formula & case & functional & remark & solution energy (from the free gas, negative if bound) [eV] \\
\hline
silicon-rich hydrogenated amorphous silicon nitride (SiN:H) with 13% H (modelled as Si52N56H16) & one N2 molecule, at one cell's lowest site, centred 2.39 Å from the nearest atom of the undisturbed glass, closest contact N to H 2.32 Å & PBE0-D3(BJ) on r²SCAN+rVV10 geometries & not checked against measurements; the glass is a bond-switching model; for the intact gas, which may also react with the glass & -0.04 \\